{"formula": "alpha-Al2O3", "sg": "R-3c", "case": "W on Al's site, net spin 2 μB at charge -1 and 1 μB at charge -2", "xc": "DFT (r2SCAN)", "remark": "one charge is never the lowest (negative U); one charge would lose its carrier to a band; a lower state was found; such values missed their lab check", "relaxation energy (charge -1, from the geometry of charge -2) [eV]": 2.52, "Huang Rhys factor (charge -1, from the geometry of charge -2)": 67, "effective phonon energy (charge -1, along the -1/-2 configuration coordinate) [meV]": 34, "effective phonon energy (charge -2, along the -1/-2 configuration coordinate) [meV]": 31}
{"formula": "pre-reactive complex of the gas-phase protonolysis reaction Sn(N(CH3)2)4 + HCOOH -> Sn(N(CH3)2)3(HCOO) + HN(CH3)2", "case": "singlet", "xc": "PW6B95-D3(BJ)//ωB97X-D3(BJ)", "remark": "not checked against measurements", "enthalpy at 298 K relative to the separated reactants [kJ/mol]": -48.1}
{"formula": "a-Ga2O3", "case": "Ga atom (bonded to 4 O; 3.23 Å from the defect) at an O vacancy with one H 3.0 Å away (charge -1; as H on metal; the missing O was bonded to 3 Ga; the metals nearest to the vacant site are Ga at 1.5 Å, Ga at 1.8 Å, Ga at 2.3 Å, Ga at 3.2 Å and Ga at 3.5 Å)", "xc": "HSE06 on r²SCAN geometries", "remark": "such values missed their lab check; a learned potential made the glass; metals trap two of the electrons", "quadrupole coupling C_Q of ⁷¹Ga [MHz]": -19.0}
{"formula": "amorphous gallium zinc oxide with an atomic Ga:Zn ratio of 1:2", "case": "O atom (bonded to 1 Ga and 2 Zn; to 1 Ga and 3 Zn without the defect; 3.24 Å from the defect) at interstitial H (charge -1; as a hydroxyl; nearest metals Ga at 2.5 Å, Zn at 2.6 Å, Zn at 2.7 Å, Zn at 2.8 Å and Ga at 2.8 Å)", "xc": "HSE06 on r²SCAN geometries", "remark": "such values missed their lab check; a learned potential made the glass; metals trap two of the electrons, and in HSE06 such forms are almost never as stable as charge +1; the sign means little, as η is near 1", "quadrupole coupling C_Q of ¹⁷O [MHz]": -5.13}
{"formula": "beta-Si3N4", "sg": "P63/m", "case": "C on Si's site next to Hf on Si's site, charge -1, spin 1/2, about Cs symmetry, nucleus: N with 3 Si at 1.73 to 1.75 Å, 3.84 Å from the atom with the most spin, mean of 2 alike", "xc": "hybrid DFT (HSE06)", "net p spin on the atom (in its PAW sphere) [electrons]": 0.004}
{"formula": "SiO2 on Si(110)", "case": "Si dangling bond (backed by three Si, a centre of the Pb family) with N in place of the Si near the interface, 0.8 Å into the Si from interface 2", "xc": "HISS", "remark": "one site in one model; shallow levels aren't counted", "stable charge across the gap of Si [e]": 0.00}
{"formula": "gas-phase dissociative ionization e⁻ + La(NH2)(NEtMe)2 → La(NEtMe)2⁺ (rearranged) + NH2 + 2 e⁻", "xc": "PBE0-D3(BJ)//ωB97X-D3(BJ)", "remark": "not checked against measurements", "thermochemical threshold energy at 0 K [eV]": 8.33}
{"formula": "free-standing (-111) slab of monoclinic (P21/c) HfO2 with 6 cation layers", "case": "with 2 H2O taken up on each face, doped with 2 Al for Hf and 1 O vacancy per 44 Å² cell, dopants in the middle layers", "xc": "r²SCAN+rVV10", "remark": "not checked against measurements", "mean change on doping in the bond vectors of cation layer 1 (counted from the surface, mean of both faces) [Å]": 0.06, "mean change on doping in the bond vectors of cation layer 2 (counted from the surface, mean of both faces) [Å]": 0.12, "mean change on doping in the bond vectors of cation layer 3 (counted from the surface, mean of both faces) [Å]": 0.36}
{"formula": "atomic H surface species on the Al-terminated (10-11) face of Ni2Al3", "xc": "rev-vdW-DF2", "remark": "this method missed its lab check", "formation energy (against H2(g)) [eV]": -0.43}
{"formula": "amorphous gallium zinc oxide with an atomic Ga:Zn ratio of 5:1", "case": "O atom (bonded to 2 Ga and 2 Zn at 1.84 to 2.10 Å), defect-free, quenched sample 3", "xc": "HSE06 on r²SCAN geometries", "remark": "such values missed their lab check; a learned potential made the glass; the sign means little, as η is near 1", "quadrupole coupling C_Q of ¹⁷O [MHz]": -3.55}
{"formula": "Si(001)-(2×1):H surface, apart from the reacting sites", "case": "reaction SnH2* → Sn* + H2(g) (elimination from an adsorbed fragment; the group's H leaves with one of its own H atoms) bridging the two atoms of one dimer (Si and Si), 2.36 nm² cell", "xc": "r²SCAN+rVV10", "zero-point correction to the reaction energy (to the separated products) [eV]": -0.08}
{"formula": "wurtzite aluminum nitride", "sg": "P63mc", "case": "Cr-for-Al substitution (Cr_Al), charge +1, spin 1, about C3v symmetry, nucleus: N with 1 Cr at 1.86 Å and 3 Al at 1.93 to 1.94 Å, 1.86 Å from the atom with the most spin, mean of 3 alike", "xc": "PBEsol on HSE06 geometries", "isotropic ¹⁴N hyperfine coupling a [MHz]": -3.08, "axial ¹⁴N hyperfine coupling b (A∥ = a + 2b) [MHz]": -0.89, "quadrupole coupling eQVzz/h of ¹⁴N [MHz]": 0.60, "net spin on the atom (in its Voronoi cell) [electrons]": 0.011}
{"formula": "gas-phase dissociation Nb(O)HEt2 → NbHEt2 + O", "xc": "r²SCAN-D4//ωB97X-D3(BJ)", "remark": "not checked against measurements", "bond dissociation energy at 0 K [eV]": 7.80}
{"formula": "bare (100)-oriented copper surface", "case": "ordered monolayer of the thiol C11H22S (R-SH → RS* + ½ H2, R = undec-10-enyl)", "xc": "BEEF-vdW on rev-vdW-DF2 geometries", "remark": "this kind of calculation missed its lab check; without the metal adatoms that real thiolates bind", "packing density with the lowest energy per molecule (out of 3.94, 4.51 and 5.26) [molecules/nm²]": 4.51}
{"formula": "MeCp-precovered Ru(0001) (1.9 ligands/nm²) with adsorbed N2H4", "case": "1.59 nm² cell", "xc": "r²SCAN+rVV10//rev-vdW-DF2", "remark": "the same calculation in rev-vdW-DF2 missed its lab check on clean surfaces; the clean surface's cell may differ in width", "change in adsorption energy from the clean surface (positive if weaker) [eV]": 0.67}
{"formula": "Ti6 cluster adsorbed on clean GaN(10-10)", "case": "lowest form found, unreacted with the surface", "xc": "DFT (PBEsol)", "remark": "the same calculation in r2SCAN+rVV10 missed its lab check; the intact adatom is only metastable; a larger cell may hold a lower, longer shape; rests on an intact structure that is metastable against reacting with the surface", "binding energy per atom against isolated adatoms (positive if bound) [eV]": 0.16, "energy to detach one atom as an isolated adatom [eV]": 0.55}
{"formula": "SiCl4 adsorbed on F-precovered (15.7 nm⁻²) Si-terminated TaSi2(10-12)", "case": "1.53 nm² cell", "xc": "RPBE//rev-vdW-DF2", "remark": "the same calculation in rev-vdW-DF2 missed its lab check on clean surfaces; the surface itself rearranges; the layer rearranges into a lower form than its reference; the layer has a lower arrangement that the search missed; the search may have missed a lower arrangement of the layer; may include a further rebuilding of the surface", "adsorption energy (negative if bound) [eV]": 0.13, "change in adsorption energy from the clean surface (positive if weaker) [eV]": -0.09}
{"formula": "product complex for the gas-phase protonolysis reaction Si(NH2)3(OCH3) + NH3 → Si(NH2)4 + CH3OH", "case": "singlet", "xc": "ωB97X-D3(BJ)", "Si-O distance (bond that the reaction breaks) [Å]": 3.56, "Si-O Mayer bond order (bond that the reaction breaks)": 0.02, "H-N distance (bond that the reaction breaks) [Å]": 1.97, "H-N Mayer bond order (bond that the reaction breaks)": 0.07, "Si-N distance (bond that the reaction forms) [Å]": 1.74, "Si-N Mayer bond order (bond that the reaction forms)": 1.08}
{"formula": "bare (0001)-oriented titanium surface", "case": "ordered monolayer of the amine C4H11N (R-NH2 → RNH2*, R = butyl), 4.49 molecules per nm², 1 per cell", "xc": "optB88-vdW on rev-vdW-DF2 geometries", "remark": "not checked against measurements; r2SCAN+rVV10's magnetism here may be an artefact; without spin, though the layer may be magnetic", "reaction energy per molecule (from the uncoated surface and the gas, negative if favourable) [eV]": -1.49}
{"formula": "AlH(CH3)I* → AlH(CH3)* + I*, Al/Cu-terminated η2-CuAl(001), axes b < c < a", "xc": "RPBE//rev-vdW-DF2", "activation barrier from the adsorbed reactant [eV]": 0.23, "energy of the transition state relative to the gas-phase reactant [eV]": -1.21}
{"formula": "monoclinic HfO2(001) sandwiched between Ti3AlC(001) electrodes", "case": "Al atom (bonded to 8 Ti at 2.63 to 2.84 Å and 1 Nb at 2.65 Å; bonded to the added Nb; 0.3 Å into the electrode from the electrode's outer plane) at Nb on Hf's site (2.2 Å into the monoclinic HfO2(001) from the electrode's outer plane) in a stack", "xc": "PBEsol ΔSCF on r²SCAN geometries", "remark": "atoms' shifts narrowly missed their lab check; one small model of the interface; the stack's own moments are left out; the frozen core made Al's shifts 12% off in test molecules", "core-level Al 2p binding-energy shift (relative to the same atom without the defect) [eV]": -0.29, "initial-state part of the Al 2p shift (relative to the same atom without the defect) [eV]": -0.39, "final-state (screening) part of the Al 2p shift (relative to the same atom without the defect) [eV]": 0.10}
{"formula": "clean GaSb(110)", "case": "reaction Zn(CH3)2(g) → ZnCH3* + CH3* (dissociative adsorption; ZnCH3 goes to the Sb atom and CH3 to the Ga atom) at two bonded surface atoms (bare Ga and bare Sb), 1.58 nm² cell", "xc": "r²SCAN+rVV10", "remark": "this method missed its lab check on barriers", "activation barrier (from the adsorbed state) [eV]": 0.21, "transition-state energy (relative to the separated reactants) [eV]": -0.48, "reverse barrier [eV]": 0.71, "overall barrier (largest rise from any state to a later one) [eV]": 0.21}
{"formula": "bare (110)-oriented molybdenum surface", "case": "C atom (in CH3Zn; bonded to 3 H and Zn) of reacted ZnMe2 (split into CH3Zn (on Mo) and CH3 (on Mo)), coverage 0.89 per nm²", "xc": "r²SCAN+rVV10", "remark": "other products may be lower", "bond length C-H [Å]": 1.09, "bond length C-Zn [Å]": 1.95, "height above the adsorbate-free surface's top heavy atom [Å]": 4.1}
{"formula": "initially bare hexagonal La2O3(0001), after adsorbing 7.5 HBr per nm²", "case": "1.20 nm² cell", "xc": "rev-vdW-DF2//r²SCAN+rVV10", "remark": "a rebuilt layer, which a real surface needn't reach", "shift of the vacuum level from the unmodified surface (against the potential deep in the slab) [eV]": 1.05}